Task: estimate the r²SCAN result for ordered YSc0.5Ga0.5N2 in R3m.
Answer: formation enthalpy -1.48 eV atom⁻¹